First-principles data

With DFT-PBEsol, we obtain for HfTi2VSi4 (Pmm2) (at 8 GPa) a density of electronic states g(E) within roughly 0.2 eV on either side of the Fermi level of 0.585 states/eV per atom.
With DFT-PBE, we obtain for Ni₃Cu₃Sb₂ (No. 115) a density of electronic states g(E) within roughly 0.2 eV on either side of the Fermi level of 0.514 states/eV per atom.